Compound, Functional, Remark, "Ta-Si distance (new bond, first product) [Å]", BO_Mayer(Ta–Si) of the new bond in product 1, Hirshfeld partial charge on the Ta atom of the first product [e]
the gas-phase silylation TaI5 + SiHCl3 → Ta(SiCl3)I4 + HI, ωB97X-D3(BJ), an atom bridges the metal and another atom in the product, 2.57, 0.86, 0.27